Calculated properties

a single Mo adatom on Cu(100) with Pb in a quarter of its top layer was studied in r²SCAN+rVV10 (remark: this method missed its lab check on metal adatoms; functionals disagree on its spin; the added element's arrangement is assumed; one such structure, met by chance), where its adsorption energy from the free atom, once it has entered or rearranged the surface equals -3.823 eV.